SnSe (dopant: Na, doping density: 10^18.33/cm³, growth: 360 °C at anion share 1) | VASP (PBEsol) (remark: an upper limit) | log₁₀ of the concentration of compensating charges in cm⁻³: 12